Computed values

At the HSE06 level, AgCuCdGeSe3S in P1 shows a computed band gap of 0.98 eV.
According to HSE06, Ga3AlN2Sb2 in R3m has a computed band gap of 0.00 eV.
According to r2SCAN, Mg4CuAl in I422 has a density of 2.693 g/cm³, a mean distance to the nearest neighbour of 2.738 Å and a mean distance from the Al site to its 10 nearest neighbours of 2.782 Å.
At the vdW-DF level, thortveitite-type In2Ge2O7 in C2/m (+1% biaxial strain in the (001) plane) shows an energy relative to the unstrained cell of 1.251 meV/atom and a mean in-plane stress, positive in tension of 1.428 GPa.
At the r2SCAN level, MgCa2S3 in Immm shows a density of 2.606 g/cm³, a mean distance to the nearest neighbour of 2.715 Å, a lattice constant a of 3.899 Å, a lattice constant b of 5.594 Å, a lattice constant c of 11.72 Å and a mean distance from the Ca site to its 6 nearest neighbours of 2.807 Å.
According to rVV10, Au3Ga3SSe5 in Cm has an energy of formation of -0.24 eV per atom.
According to PBEsol, sodium dihydrogen phosphide (NaPH2) in Imm2 has a lowest optical phonon at the zone centre (negative if imaginary) of 95.08 cm⁻¹.
According to PBEsol, Sn7Se2Te5 in C2/m has a computed band gap of 0.00 eV.
According to PET-OMat-S (machine-learned potential), Lu4SnC2P in P-6m2 (remark: without LO-TO splitting) has a top optical phonon of 495 cm⁻¹.
At the r2SCAN level, CaLaNiCu in Amm2 (uniaxial strain ε = -4.5% along [001]) shows a density of states within about 0.2 eV of the Fermi level of 0.712 states/eV per atom, a mean Fermi velocity of 3.550 10⁵ m/s, an energy relative to the unstrained cell of 5.265 meV/atom and a uniaxial stress, positive in tension of -1.695 GPa.
According to PET-OMat-S (machine-learned potential), ruthenium monosilicide (RuSi) in F-43m has an energy relative to the CsCl type structure of 921.7 meV/atom.
At the r2SCAN level, ordered MgS0.8Te0.2 in I-4m2 shows an energy of formation of -1.51 eV per atom.
At the HISS level, Sn2Ge3C in P3m1 shows a bulk modulus of 82 GPa.
At the PBEsol level, MgHgSe2 in P3m1 shows a lowest optical phonon at the zone centre (negative if imaginary) of 19.84 cm⁻¹.
According to rVV10, TlHBr2 in I4/mcm has a volume of 27.8 Å³ per atom.
At the HSE06 level, MgCd2HgTe4 in Pm (external pressure of 6 GPa) shows a computed band gap of 1.60 eV.
At the LAK level, titanium phosphide (TiP) in P-6m2 shows a net moment of 0.45 μB per atom.
According to DSH+SOC, AlSnO3 in P-31m (at the lattice parameters of AlGeO3) has a computed smallest direct gap of 5.652 eV.
According to PBEsol, ordered Sn0.25Si0.125Ge0.625 in Cm (+1% biaxial strain parallel to (001)) (remark: without LO-TO splitting) has a top optical phonon of 362 cm⁻¹.
At the PET-OMAD-S (machine-learned potential) level, zirconium nitride (ZrN) in P-62m (remark: without LO-TO splitting) shows a top optical phonon of 654 cm⁻¹.
At the PBEsol level, orthorhombic silver aluminate (strained +1.2% in shear between [001] and [010]) shows a lowest optical phonon at the zone centre (negative if imaginary) of 46.20 cm⁻¹.
At the OFR2 level, InGaAl2N3As in Pm shows an energy of formation of -0.47 eV per atom.
According to vdW-DF3-opt1, Sc2Rh6B in Fm-3m has a computed band gap of 0.00 eV.
According to PET-OMat-S (machine-learned potential), CaYNi2As2 in P-3m1 has an energy of formation of -0.95 eV per atom.